First-principles data

DFT (PBEsol) run on Ag2 Pt3 (P1, No. 1), Pb replacing Ag (site 3 of 4), on 1 of 12 sublattice sites finished: substitution energy = -0.2 eV
TASK run on Heusler MnCo₂Sn finished: density of states within about 0.4 eV of the Fermi level = 0.587 states/eV per atom, spin polarisation near the Fermi level = -23.87 %, largest spin moment on one atom = 3.670 μB; vs experiment: ordered moment = 3.6 μB (L2_1, for Mn)
DFT (r2SCAN) run on Cu2 S2 Se2 Si1 Zn1 (P1, No. 1) finished: volume = 19 Å³/atom
DFT (r2SCAN) run on Ba3 Hg1 P4 Zn1 (Cm, No. 8) finished: energy of mixing from Ba3Zn2P4 and Ba3Hg2P4 in the C2/m structure = 11.84 meV/atom
r2SCAN+D3(BJ) run on Ga1 O3 Sc1 (C2/c, No. 15), H replacing O (next to 1 Ga and 2 Sc), on 1 of 24 sublattice sites finished: net spin moment of the cell = 1 μB, largest spin moment on one atom = 0.130 μB
hybrid DFT (HSE06) run on BeCu2SiTe4 (I-42m) finished: computed widest gap near the Fermi level = 0.833 eV, computed gap between filled and empty levels = 0.833 eV
hybrid DFT (HSE06) run on rutile TiO₂, Ca replacing Ti, on 1 of 16 sublattice sites finished: computed widest gap near the Fermi level = 2.544 eV, computed gap between filled and empty levels = 0.316 eV, net spin moment of the cell = 2 μB, largest spin moment on one atom = 0.317 μB; vs experiment: undoped TiO2 (rutile, P42/mnm): band gap = 3.0 eV
r2SCAN+D3(BJ) run on Cu5 Sn1 Zn4 (P4/mmm, No. 123) finished: volume = 13 Å³/atom
hybrid DFT (HSE06) run on trirutile WV₂O₆, (001) face, film thickness 17.2 Å finished: largest spin moment on one atom = 1.574 μB
HSE06+D3(BJ) run on Hf2 S3 Se5 Zr2 (P1, No. 1), neutral missing S atom (site 3 of 3), 24-atom supercell, referenced to the pure elements (remark: doubtful: it includes the strain energy of another functional's geometry) finished: formation energy = 4.8 eV
DFT (PBEsol) run on Pd2 Sb1 Sn4 (R3̄m, No. 166) finished: volume = 24 Å³/atom
MACE-MPA-0 (machine-learned potential) run on Pt3Ni2Au (P4/mmm) finished: formation energy = 0.0 eV/atom